bare a-InGaZnO4 surface, In atom (bonded to 3 Cl, and to 2 O of the surface) of intact adsorbed InCl3, coverage = 0.86/nm2; PBEsol ΔSCF on r2SCAN+rVV10 geometries (remark: its lab check passed, but had no case like this; one small patch, and a learned potential made the glass; its calibration, in a metal, may not carry over); BE(In 3d5/2) relative to E_vac of the surface prior to adsorption (single-line experimental calibration): 451.00 eV